Relaxed structures from a DFT study of these cases:
- bis(ethylcyclopentadienyl)ruthenium adsorbed on a full inhibitor layer of butyltrihydroxysilane (bound by Si(nBu)(OH)3 → SiC4H11O3* + ½ H2; 5.1 per nm²) on bare Ru(0001)
- the reaction Ru(EtCp)2 → C14H17Ru* + H* (by C-H scission; Ru(EtCp)2 = bis(ethylcyclopentadienyl)ruthenium) at a full inhibitor layer of butyltrihydroxysilane (bound by Si(nBu)(OH)3 → SiC4H11O3* + ½ H2; 5.1 per nm²) on bare Ru(0001)
- the reaction [C4H11O3Si]H* + Ru(EtCp)2 → [C4H11O3Si]Ru(EtCp)* + EtCpH (Ru(EtCp)2 = bis(ethylcyclopentadienyl)ruthenium) at a full inhibitor layer of butyltrihydroxysilane (bound by Si(nBu)(OH)3 → SiC4H11O3* + ½ H2; 5.1 per nm²) on bare Ru(0001)
- bis(ethylcyclopentadienyl)ruthenium adsorbed on a full inhibitor layer of butyltrihydroxysilane (bound by Si(nBu)(OH)3 → SiC4H11O3* + ½ H2; 5.1 per nm²), less one molecule per cell, on bare Ru(0001)
- the reaction Ru(EtCp)2 → C14H17Ru* + H* (by C-H scission; Ru(EtCp)2 = bis(ethylcyclopentadienyl)ruthenium) at a full inhibitor layer of butyltrihydroxysilane (bound by Si(nBu)(OH)3 → SiC4H11O3* + ½ H2; 5.1 per nm²), less one molecule per cell, on bare Ru(0001)
- the reaction [C4H9O3Si]H* + Ru(EtCp)2 → [C4H9O3Si]Ru(EtCp)* + EtCpH (Ru(EtCp)2 = bis(ethylcyclopentadienyl)ruthenium) at a full inhibitor layer of butyltrihydroxysilane (bound by Si(nBu)(OH)3 → SiC4H11O3* + ½ H2; 5.1 per nm²), less one molecule per cell, on bare Ru(0001)

They can include metastable forms and reference structures, such as a clean host or a free molecule. Learned potentials proposed many of the starting structures, and made any amorphous part.

A slab (C46H106O24Ru101Si8), relaxed in r2SCAN+rVV10 with the first 50 atoms held:
285
Lattice="13.485 0 0 -6.7425 11.6784 0 0 0 35" pbc="T T F"
Ru 0 1.557 6
Ru 2.697 1.557 6
Ru 5.394 1.557 6
Ru 8.091 1.557 6
Ru 10.788 1.557 6
Ru -1.349 3.893 6
Ru 1.348 3.893 6
Ru 4.045 3.893 6
Ru 6.742 3.893 6
Ru 9.439 3.893 6
Ru -2.697 6.229 6
Ru 0 6.229 6
Ru 2.697 6.229 6
Ru 5.394 6.229 6
Ru 8.091 6.229 6
Ru -4.046 8.564 6
Ru -1.349 8.564 6
Ru 1.348 8.564 6
Ru 4.045 8.564 6
Ru 6.742 8.564 6
Ru -5.394 10.9 6
Ru -2.697 10.9 6
Ru 0 10.9 6
Ru 2.697 10.9 6
Ru 5.394 10.9 6
Ru 1.348 0.779 8.126
Ru 4.045 0.779 8.126
Ru 6.742 0.779 8.126
Ru 9.439 0.779 8.126
Ru 12.136 0.779 8.126
Ru 0 3.114 8.126
Ru 2.697 3.114 8.126
Ru 5.394 3.114 8.126
Ru 8.091 3.114 8.126
Ru 10.788 3.114 8.126
Ru -1.349 5.45 8.126
Ru 1.348 5.45 8.126
Ru 4.045 5.45 8.126
Ru 6.742 5.45 8.126
Ru 9.439 5.45 8.126
Ru -2.697 7.786 8.126
Ru 0 7.786 8.126
Ru 2.697 7.786 8.126
Ru 5.394 7.786 8.126
Ru 8.091 7.786 8.126
Ru -4.046 10.121 8.126
Ru -1.349 10.121 8.126
Ru 1.348 10.121 8.126
Ru 4.045 10.121 8.126
Ru 6.742 10.121 8.126
Ru 2.695 1.545 10.248
Ru 10.791 1.557 10.243
Ru 4.035 3.895 10.237
Ru 2.695 6.233 10.25
Ru 5.398 6.228 10.229
Ru 5.399 10.903 10.249
Ru 5.39 1.549 10.255
Ru -0.001 1.556 10.264
Ru 8.087 1.56 10.26
Ru -1.343 3.897 10.265
Ru 1.345 3.88 10.259
Ru 6.744 3.892 10.254
Ru 9.441 3.896 10.262
Ru -2.694 6.222 10.258
Ru 0 6.224 10.266
Ru 8.086 6.232 10.259
Ru -4.046 8.568 10.263
Ru -1.335 8.566 10.266
Ru 1.352 8.561 10.265
Ru 4.048 8.569 10.254
Ru 6.748 8.57 10.256
Ru -5.388 10.909 10.282
Ru -2.691 10.896 10.268
Ru 0.003 10.902 10.261
Ru 2.702 10.898 10.254
Ru 4.028 5.433 12.239
Ru 1.328 0.808 12.344
Ru 4.049 0.778 12.305
Ru 6.735 0.79 12.3
Ru 9.446 0.785 12.285
Ru 12.143 0.779 12.253
Ru -0.012 3.104 12.329
Ru 2.704 3.127 12.254
Ru 5.348 3.126 12.262
Ru 8.098 3.121 12.292
Ru 10.796 3.094 12.289
Ru 1.389 5.413 12.293
Ru 6.703 5.429 12.295
Ru -1.357 5.454 12.306
Ru 9.422 5.465 12.302
Ru -2.681 7.778 12.273
Ru 0.031 7.762 12.314
Ru 2.724 7.774 12.293
Ru 5.395 7.759 12.278
Ru 8.077 7.795 12.292
Ru -4.025 10.121 12.314
Ru -1.314 10.119 12.312
Ru 1.363 10.117 12.285
Ru 4.055 10.14 12.295
Ru 6.738 10.147 12.311
O 4.034 0.838 14.422
O 10.757 3.042 14.414
O 5.135 3.21 14.422
O 6.532 5.216 14.396
O -2.605 7.727 14.414
O 2.91 7.687 14.386
O 8.04 7.902 14.422
O -1.164 10.052 14.402
O 1.394 10.169 14.449
O 4.072 10.256 14.391
O 9.403 0.787 14.517
O 6.663 1.004 14.538
O 1.607 1.151 14.523
O 8.283 3.232 14.549
O -1.453 5.521 14.454
O 5.368 7.683 14.46
H -4.516 9.088 14.55
O -3.866 9.88 14.545
O 6.553 10.033 14.502
H 2.641 1.019 14.572
H 9.316 3.138 14.583
O -0.144 3.303 14.608
H 5.698 4.087 14.564
H 2.574 4.892 14.578
O 9.194 5.634 14.571
H 8.944 6.607 14.629
H -2.211 6.823 14.646
O 0.24 7.418 14.633
H 4.365 7.796 14.637
H 5.575 10.304 14.599
H 10.117 1.432 14.733
H 7.456 1.551 14.713
H 0.597 3.928 14.744
O 1.696 5.299 14.705
H -0.399 6.634 14.666
H 0.41 10.233 14.677
H 12.478 0.831 14.872
Si -2.38 9.247 15.043
Si 5.226 1.686 15.063
Si -1.602 4.016 15.058
Si 7.893 4.755 15.098
Si 6.67 8.471 15.069
Si 2.758 10.88 15.055
Si 1.736 6.943 15.152
O 12.748 0.773 15.803
H -4.722 10.741 15.895
Si 0.887 0.917 15.993
O -5.137 11.258 16.612
H 5.532 4.449 16.82
C 5.186 1.891 16.91
C -1.931 4.11 16.89
C 7.673 4.768 16.949
C 6.898 8.465 16.908
C -2.37 9.165 16.893
C 2.793 10.793 16.9
H 9.884 2.732 16.996
H -2.543 5.01 17.034
C 1.975 7.018 16.989
H -3.877 7.597 17
H 4.542 2.766 17.07
H 0.777 3.161 17.058
H 5.956 6.087 17.145
H 7.747 9.14 17.064
H 3.332 9.867 17.127
H 0.747 10.115 17.13
H 6.184 2.215 17.24
H 2.736 6.258 17.219
H 7.252 7.475 17.207
H 2.437 7.976 17.244
H -2.925 10.043 17.235
H 11.43 2.003 17.337
C 1.207 2.189 17.314
H 7.98 3.791 17.346
H -1.347 9.31 17.256
H 3.44 11.593 17.278
H 3.708 0.42 17.445
H 2.29 2.339 17.409
H -1.006 4.297 17.446
C 6.231 5.06 17.394
H 8.364 5.486 17.405
C 10.84 2.907 17.508
H 0.141 5.959 17.457
H -2.278 7.087 17.496
C -2.984 7.924 17.547
H 7.74 0.096 17.626
H 5.483 9.946 17.561
C 1.457 10.778 17.644
H 4.875 8.298 17.677
C 4.675 0.773 17.813
H 0.089 7.668 17.806
C 5.768 8.921 17.824
H -1.39 11.593 17.777
C 0.738 6.786 17.858
H -0.431 1.507 18.561
C 0.645 1.695 18.657
H 3.862 4.583 18.743
H 1.092 0.726 18.9
C 6.012 4.808 18.877
C 10.585 3.086 19
C -3.357 8.201 18.999
H -4.08 9.025 19.018
H 6.233 3.758 19.099
H 2.095 9.312 19.061
C 1.622 10.3 19.083
H 9.034 1.587 19.198
H 9.916 3.942 19.151
H 4.382 6.203 19.209
C 4.512 1.243 19.256
H 3.929 2.171 19.254
C 4.6 5.138 19.333
H 1.68 5.566 19.345
C 1.079 6.48 19.312
H 8.641 6.647 19.263
C 6.175 8.877 19.294
H 7.059 9.511 19.428
H -0.397 9.567 19.359
H 10.666 0.985 19.494
H 11.528 3.351 19.493
H 6.737 5.392 19.456
H 6.489 7.857 19.547
H -2.471 8.572 19.525
C 10.001 1.841 19.645
H 0.406 3.621 19.573
H 2.33 10.953 19.603
H 5.49 1.517 19.669
H -3.211 6.169 19.738
C -3.922 6.998 19.733
H 1.72 7.275 19.71
C 0.868 2.657 19.816
H -0.823 5.552 19.799
H -3.892 11.627 19.759
H 1.941 2.854 19.926
C 0.317 10.23 19.854
H -0.15 11.214 19.92
H 4.754 10.347 20.013
H 4.189 8.683 20.147
C 3.83 0.223 20.158
C -0.152 6.322 20.191
H -0.722 7.253 20.243
C 5.07 9.325 20.239
H -2.33 10.982 20.239
H 4.442 4.878 20.382
H 9.848 1.963 20.72
H 8.217 3.67 20.798
H -4.157 7.24 20.772
H 0.465 9.86 20.872
H -0.773 1.951 21.047
C 0.304 2.129 21.128
H 3.688 0.62 21.165
H 0.117 6.037 21.21
H 7.479 1.113 21.275
H 5.395 9.299 21.281
H 0.773 1.18 21.398
C 7.499 3.341 21.534
H 6.205 6.101 21.661
C 7.101 1.99 21.778
H 10.124 4.785 21.898
H 0.467 2.828 21.951
H 7.878 5.987 22.155
H -2.199 6.047 22.33
C 6.777 4.201 22.421
H -1.742 4.351 22.444
C 6.863 5.696 22.441
C -2.564 5.054 22.594
C 6.127 2.006 22.822
H 10.833 2.221 23.099
H 5.634 1.143 23.244
C 5.93 3.365 23.22
Ru 8.01 2.804 23.576
H 6.633 7.41 23.744
C 6.496 6.329 23.777
C 10.131 2.419 23.896
H 5.263 3.701 23.999
C 10.413 5.021 24.03
H 5.453 6.136 24.034
H 9.667 5.809 24.179
H 9.389 0.371 24.417
C 9.81 3.71 24.428
C 9.368 1.436 24.596
H 7.117 5.924 24.578
H -2.245 5.254 24.712
C 8.843 3.508 25.464
C 8.57 2.11 25.569
H 8.398 4.287 26.066
H 7.879 1.647 26.256

A slab (C46H106O24Ru101Si8), relaxed in r2SCAN+rVV10 with the first 50 atoms held:
285
Lattice="13.485 0 0 -6.7425 11.6784 0 0 0 35" pbc="T T F"
Ru 0 1.557 6
Ru 2.697 1.557 6
Ru 5.394 1.557 6
Ru 8.091 1.557 6
Ru 10.788 1.557 6
Ru -1.349 3.893 6
Ru 1.348 3.893 6
Ru 4.045 3.893 6
Ru 6.742 3.893 6
Ru 9.439 3.893 6
Ru -2.697 6.229 6
Ru 0 6.229 6
Ru 2.697 6.229 6
Ru 5.394 6.229 6
Ru 8.091 6.229 6
Ru -4.046 8.564 6
Ru -1.349 8.564 6
Ru 1.348 8.564 6
Ru 4.045 8.564 6
Ru 6.742 8.564 6
Ru -5.394 10.9 6
Ru -2.697 10.9 6
Ru 0 10.9 6
Ru 2.697 10.9 6
Ru 5.394 10.9 6
Ru 1.348 0.779 8.126
Ru 4.045 0.779 8.126
Ru 6.742 0.779 8.126
Ru 9.439 0.779 8.126
Ru 12.136 0.779 8.126
Ru 0 3.114 8.126
Ru 2.697 3.114 8.126
Ru 5.394 3.114 8.126
Ru 8.091 3.114 8.126
Ru 10.788 3.114 8.126
Ru -1.349 5.45 8.126
Ru 1.348 5.45 8.126
Ru 4.045 5.45 8.126
Ru 6.742 5.45 8.126
Ru 9.439 5.45 8.126
Ru -2.697 7.786 8.126
Ru 0 7.786 8.126
Ru 2.697 7.786 8.126
Ru 5.394 7.786 8.126
Ru 8.091 7.786 8.126
Ru -4.046 10.121 8.126
Ru -1.349 10.121 8.126
Ru 1.348 10.121 8.126
Ru 4.045 10.121 8.126
Ru 6.742 10.121 8.126
Ru 2.695 1.544 10.248
Ru 10.792 1.558 10.246
Ru 4.035 3.895 10.236
Ru 5.398 6.229 10.228
Ru 5.391 1.549 10.255
Ru 0.002 1.557 10.268
Ru 8.087 1.56 10.259
Ru -1.342 3.898 10.264
Ru 1.344 3.879 10.259
Ru 6.744 3.893 10.252
Ru 9.441 3.898 10.26
Ru -2.693 6.222 10.26
Ru 0 6.223 10.267
Ru 2.695 6.233 10.25
Ru 8.087 6.234 10.26
Ru -4.046 8.567 10.266
Ru -1.335 8.565 10.267
Ru 1.352 8.56 10.265
Ru 4.047 8.568 10.254
Ru 6.749 8.572 10.259
Ru -5.388 10.907 10.284
Ru -2.691 10.895 10.268
Ru 0.003 10.903 10.26
Ru 2.7 10.898 10.251
Ru 5.399 10.902 10.257
Ru 4.028 5.433 12.237
Ru 1.336 0.804 12.339
Ru 4.053 0.778 12.306
Ru 6.736 0.793 12.3
Ru 9.443 0.786 12.277
Ru 12.145 0.782 12.264
Ru -0.007 3.105 12.326
Ru 2.706 3.127 12.252
Ru 5.348 3.127 12.261
Ru 8.096 3.124 12.289
Ru 10.793 3.101 12.283
Ru -1.356 5.449 12.313
Ru 1.389 5.41 12.292
Ru 6.703 5.43 12.289
Ru 9.422 5.468 12.301
Ru -2.678 7.776 12.277
Ru 0.031 7.759 12.315
Ru 2.723 7.771 12.296
Ru 5.394 7.758 12.278
Ru 8.076 7.799 12.299
Ru -4.023 10.119 12.317
Ru -1.312 10.119 12.308
Ru 1.362 10.118 12.284
Ru 4.045 10.134 12.288
Ru 6.736 10.145 12.312
O 4.043 0.836 14.43
O 10.755 3.041 14.394
O 5.123 3.218 14.425
O 6.525 5.221 14.379
O -2.593 7.719 14.425
O 2.908 7.67 14.394
O 8.035 7.927 14.444
O -1.144 10.051 14.396
O 4.048 10.236 14.413
O 9.432 0.799 14.485
H 2.647 1.009 14.549
O 6.665 1.025 14.543
O 1.611 1.127 14.506
O -1.447 5.495 14.477
O 5.367 7.677 14.461
O 6.47 10.044 14.52
O 1.387 10.179 14.454
H 5.427 10.187 14.513
H 9.316 3.148 14.575
O 8.282 3.244 14.554
O -0.137 3.269 14.602
H 5.687 4.092 14.561
H 2.577 4.877 14.567
O 9.193 5.641 14.565
H 8.962 6.614 14.635
O 0.239 7.4 14.628
H 4.359 7.772 14.639
H -4.505 9.098 14.572
O -3.841 9.879 14.558
H 10.156 1.439 14.694
H 7.448 1.591 14.707
H 0.602 3.898 14.737
O 1.698 5.28 14.7
H -0.398 6.613 14.667
H -2.203 6.814 14.659
H 0.393 10.229 14.666
Si -2.353 9.241 15.043
Si 5.224 1.696 15.073
Si -1.591 3.981 15.067
Si 7.884 4.771 15.089
Si 6.656 8.48 15.079
Si 2.741 10.903 15.051
Si 1.732 6.921 15.152
H 5.866 11.585 15.554
H -4.58 10.79 15.898
O 12.823 0.751 15.971
Si 0.966 0.938 16.017
O -5.014 11.291 16.617
H 9.778 2.795 16.701
H 5.506 4.491 16.83
C 5.197 1.933 16.921
C -1.943 4.015 16.908
C 7.643 4.827 16.933
C 6.816 8.528 16.923
C -2.306 9.18 16.891
C 2.712 10.962 16.897
H 0.791 3.199 17.008
C 1.941 6.987 16.992
H -3.928 7.732 17.001
H 0.566 11.22 16.997
H 8.219 1.027 17.143
H 4.532 2.793 17.07
H -2.439 4.979 17.087
H 5.92 6.15 17.052
H 7.597 9.277 17.102
C 1.346 2.286 17.234
H 6.19 2.3 17.216
H 2.409 2.548 17.154
H 2.737 6.27 17.235
H -1.266 9.235 17.23
H -2.772 10.111 17.228
H 3.613 11.485 17.243
H 11.155 1.934 17.338
H 7.223 7.58 17.283
H 2.342 7.969 17.266
H 2.793 9.941 17.282
C 10.62 2.887 17.393
H 7.935 3.861 17.359
C 6.203 5.142 17.362
H 8.339 5.55 17.376
H 5.222 9.897 17.398
H -1.029 4.039 17.508
H 0.212 5.771 17.473
C 1.465 11.654 17.452
H 3.778 0.448 17.577
H -2.386 7.12 17.555
C -3.028 8.009 17.564
H 4.765 8.211 17.563
H -0.036 7.487 17.691
C 5.586 8.92 17.737
C 0.699 6.686 17.832
H -1.295 11.667 17.84
C 4.755 0.834 17.883
H 0.01 1.44 18.717
C 1.039 1.819 18.664
H 3.864 4.643 18.726
C 10.064 3.097 18.802
H 1.682 0.968 18.913
H 9.149 2.506 18.916
H 9.756 4.143 18.909
C 5.997 4.971 18.86
C -3.425 8.351 18.996
H -4.129 9.19 18.964
C 1.347 11.569 18.972
H 6.279 3.952 19.146
H 4.303 6.301 19.138
H 1.787 9.455 19.15
H 0.065 9.824 19.067
H 8.561 6.807 19.235
C 5.885 8.998 19.231
H 7.316 0.584 19.315
C 4.66 1.332 19.322
C 4.57 5.252 19.299
C 1.004 6.528 19.317
H 9.031 0.231 19.421
H 3.905 2.124 19.373
H 6.689 5.627 19.401
H 6.687 9.729 19.387
H 0.513 3.726 19.486
H 1.661 5.665 19.454
H -2.543 8.721 19.532
C 1.024 10.167 19.466
H 5.603 1.807 19.616
H 2.212 3.35 19.611
H 6.283 8.032 19.565
C 1.212 2.913 19.708
H 1.574 7.397 19.664
H 4.258 10.335 19.749
H -1.529 3.307 19.847
H -0.881 5.557 19.791
C -4.041 7.187 19.754
H 11.303 1.671 19.861
C 11.032 2.73 19.916
H -3.331 6.361 19.857
H 3.875 8.626 19.955
H -3.361 11.41 20.038
H -0.856 7.284 20.132
C 4.668 9.372 20.064
C -0.252 6.374 20.161
C 4.318 0.226 20.309
H -1.644 11.139 20.324
H 4.419 5.023 20.357
H 0.969 10.124 20.556
H 9.133 7.485 20.757
H 10.597 2.913 20.902
H 8.591 4.617 20.886
H 8.378 1.921 21.005
C 1.007 2.422 21.133
H 4.91 9.442 21.127
H -0.015 6.161 21.206
H 4.212 0.615 21.324
H 0.015 1.98 21.258
H 1.744 1.656 21.387
C 7.776 2.633 21.547
C 7.895 4.058 21.494
H 5.959 6.415 21.745
H 1.104 3.234 21.857
C 6.92 4.631 22.374
H 7.575 6.645 22.371
C 6.729 2.316 22.466
H -1.943 4.381 22.502
C 6.646 6.093 22.54
H 9.824 6.242 22.641
H -2 6.847 22.569
H 6.402 1.322 22.736
C 6.205 3.543 22.975
C -2.71 6.282 23.175
C -2.204 4.872 23.445
H 10.855 1.949 23.522
Ru 8.318 3.377 23.508
H 5.41 3.634 23.701
C 6.057 6.47 23.893
H -1.275 4.923 24.027
H 5.079 6.01 24.044
H 5.93 7.55 23.975
C 10.238 2.582 24.143
H -2.869 6.835 24.103
C 10.301 4.013 24.183
H 6.712 6.134 24.7
C 9.225 2.142 25.05
C 9.311 4.45 25.124
H 8.937 1.118 25.235
H 9.102 5.476 25.387
C 8.648 3.3 25.656
H 7.851 3.307 26.384

A slab (C32H88O24Ru100Si8), relaxed in r2SCAN+rVV10 with the first 50 atoms held:
252
Lattice="13.485 0 0 -6.7425 11.6784 0 0 0 30" pbc="T T F"
Ru 0 1.557 6
Ru 2.697 1.557 6
Ru 5.394 1.557 6
Ru 8.091 1.557 6
Ru 10.788 1.557 6
Ru -1.349 3.893 6
Ru 1.348 3.893 6
Ru 4.045 3.893 6
Ru 6.742 3.893 6
Ru 9.439 3.893 6
Ru -2.697 6.229 6
Ru 0 6.229 6
Ru 2.697 6.229 6
Ru 5.394 6.229 6
Ru 8.091 6.229 6
Ru -4.046 8.564 6
Ru -1.349 8.564 6
Ru 1.348 8.564 6
Ru 4.045 8.564 6
Ru 6.742 8.564 6
Ru -5.394 10.9 6
Ru -2.697 10.9 6
Ru 0 10.9 6
Ru 2.697 10.9 6
Ru 5.394 10.9 6
Ru 1.348 0.779 8.126
Ru 4.045 0.779 8.126
Ru 6.742 0.779 8.126
Ru 9.439 0.779 8.126
Ru 12.136 0.779 8.126
Ru 0 3.114 8.126
Ru 2.697 3.114 8.126
Ru 5.394 3.114 8.126
Ru 8.091 3.114 8.126
Ru 10.788 3.114 8.126
Ru -1.349 5.45 8.126
Ru 1.348 5.45 8.126
Ru 4.045 5.45 8.126
Ru 6.742 5.45 8.126
Ru 9.439 5.45 8.126
Ru -2.697 7.786 8.126
Ru 0 7.786 8.126
Ru 2.697 7.786 8.126
Ru 5.394 7.786 8.126
Ru 8.091 7.786 8.126
Ru -4.046 10.121 8.126
Ru -1.349 10.121 8.126
Ru 1.348 10.121 8.126
Ru 4.045 10.121 8.126
Ru 6.742 10.121 8.126
Ru 2.695 1.544 10.248
Ru 10.792 1.558 10.247
Ru 4.035 3.895 10.236
Ru 2.695 6.233 10.25
Ru 5.398 6.229 10.228
Ru 5.391 1.549 10.254
Ru 0.002 1.557 10.268
Ru 8.087 1.56 10.259
Ru -1.342 3.898 10.265
Ru 1.344 3.879 10.259
Ru 6.744 3.893 10.253
Ru 9.441 3.897 10.26
Ru -2.693 6.222 10.261
Ru -0.001 6.223 10.267
Ru 8.087 6.234 10.261
Ru -4.045 8.567 10.266
Ru -1.335 8.565 10.267
Ru 1.352 8.56 10.265
Ru 4.047 8.568 10.253
Ru 6.749 8.572 10.258
Ru -5.388 10.907 10.283
Ru -2.691 10.895 10.268
Ru 0.003 10.902 10.261
Ru 2.7 10.898 10.252
Ru 5.399 10.902 10.256
Ru 4.028 5.433 12.237
Ru 1.336 0.804 12.337
Ru 4.053 0.778 12.306
Ru 6.735 0.793 12.3
Ru 9.442 0.786 12.277
Ru 12.144 0.782 12.264
Ru -0.007 3.105 12.326
Ru 2.706 3.127 12.252
Ru 5.348 3.128 12.261
Ru 8.096 3.124 12.289
Ru 10.793 3.101 12.284
Ru -1.356 5.449 12.314
Ru 1.388 5.41 12.292
Ru 6.703 5.43 12.291
Ru 9.422 5.467 12.301
Ru -2.678 7.776 12.277
Ru 0.031 7.759 12.316
Ru 2.723 7.772 12.295
Ru 5.394 7.758 12.278
Ru 8.076 7.799 12.298
Ru -4.023 10.119 12.317
Ru -1.313 10.119 12.31
Ru 1.362 10.118 12.285
Ru 4.045 10.134 12.289
Ru 6.735 10.145 12.311
O 4.042 0.838 14.429
O 10.754 3.041 14.397
O 5.124 3.221 14.424
O 6.526 5.222 14.387
O -2.593 7.718 14.425
O 2.91 7.671 14.391
O 8.036 7.926 14.44
O -1.146 10.05 14.4
O 4.047 10.236 14.415
O 9.431 0.799 14.484
H 2.646 1.01 14.545
O 6.665 1.025 14.542
O 1.61 1.128 14.499
O -1.448 5.494 14.48
O 5.367 7.677 14.459
O 6.47 10.044 14.517
O 1.387 10.18 14.456
H 5.426 10.187 14.512
H 9.317 3.146 14.576
O 8.282 3.243 14.553
O -0.14 3.27 14.605
H 5.689 4.095 14.562
H 2.577 4.875 14.565
O 9.194 5.641 14.563
H 8.963 6.613 14.633
O 0.24 7.398 14.629
H 4.36 7.773 14.637
H -4.506 9.098 14.571
O -3.842 9.879 14.557
H 10.155 1.441 14.694
H 7.448 1.591 14.707
H 0.599 3.9 14.738
O 1.699 5.279 14.698
H -0.397 6.613 14.669
H -2.204 6.813 14.66
H 0.394 10.229 14.67
Si -2.356 9.239 15.047
Si 5.223 1.699 15.069
Si -1.594 3.981 15.072
Si 7.888 4.77 15.091
Si 6.658 8.48 15.075
Si 2.741 10.905 15.053
Si 1.734 6.921 15.15
H 5.863 11.585 15.554
H -4.583 10.793 15.893
O 12.82 0.754 15.964
Si 0.963 0.942 16.009
O -5.017 11.295 16.611
H 9.771 2.798 16.722
C 5.195 1.931 16.917
C -1.948 4.017 16.914
H 5.527 4.488 16.858
C 7.665 4.819 16.939
C 6.819 8.533 16.918
C -2.318 9.176 16.896
C 2.715 10.968 16.899
H 0.789 3.203 17.002
C 1.947 6.987 16.99
H -3.934 7.721 17.007
H 0.571 11.243 17.006
H 2.41 2.555 17.134
H 4.532 2.791 17.072
H -2.444 4.981 17.092
H 5.948 6.143 17.088
H 7.601 9.281 17.095
H 8.236 1.043 17.152
C 1.348 2.292 17.222
H 6.19 2.291 17.216
H 2.742 6.269 17.235
H -1.279 9.238 17.24
H -2.792 10.102 17.232
H 3.62 11.487 17.24
H 11.153 1.935 17.343
H 7.222 7.585 17.285
H 2.349 7.969 17.262
H 2.792 9.948 17.286
C 10.619 2.888 17.407
H 7.962 3.85 17.355
C 6.231 5.132 17.387
H 8.368 5.539 17.377
H 5.225 9.907 17.374
H -1.033 4.044 17.512
H 0.217 5.773 17.466
C 1.475 11.669 17.459
H 3.773 0.44 17.552
H -2.386 7.113 17.552
C -3.033 7.999 17.568
H 4.765 8.224 17.553
H -0.031 7.49 17.677
C 5.587 8.934 17.723
C 0.703 6.689 17.825
H -1.301 11.655 17.812
C 4.75 0.821 17.864
H 0.023 1.447 18.714
C 1.053 1.821 18.653
C 10.079 3.091 18.825
H 3.895 4.651 18.757
H 1.695 0.967 18.892
H 9.761 4.133 18.942
C 6.032 4.958 18.886
H 9.175 2.486 18.954
C -3.425 8.331 19.004
H -4.138 9.164 18.98
C 1.36 11.579 18.98
H 4.354 6.311 19.128
H 1.786 9.461 19.142
H 0.066 9.84 19.061
H 6.293 3.93 19.162
C 5.88 9.025 19.217
H 7.335 0.597 19.329
C 4.651 1.299 19.31
C 4.607 5.264 19.318
C 0.996 6.537 19.313
H 8.569 6.784 19.252
H 9.046 0.232 19.43
H 3.898 2.091 19.371
H 6.734 5.602 19.429
H 6.683 9.756 19.369
H 0.538 3.724 19.494
H 1.653 5.675 19.459
H -2.543 8.708 19.534
C 1.027 10.175 19.463
H 5.597 1.767 19.607
H 2.239 3.349 19.59
H 6.274 8.062 19.563
C 1.241 2.91 19.699
H 1.56 7.408 19.662
H 4.259 10.375 19.716
H -1.495 3.312 19.833
H -0.889 5.562 19.763
H -3.314 6.331 19.835
C -4.025 7.158 19.761
H 11.345 1.674 19.861
C 11.07 2.731 19.92
H 3.864 8.67 19.928
C 4.661 9.411 20.04
H -3.379 11.378 20.007
C -0.271 6.383 20.14
H -0.877 7.291 20.093
C 4.308 0.177 20.279
H -1.664 11.081 20.267
H 4.446 5.069 20.381
H 0.971 10.123 20.552
H 9.165 7.439 20.774
H 10.657 2.914 20.914
C 1.058 2.406 21.123
H 4.897 9.486 21.103
H -0.052 6.179 21.19
H 4.217 0.542 21.304
H 0.07 1.961 21.257
H 1.8 1.639 21.359
H 1.164 3.211 21.853
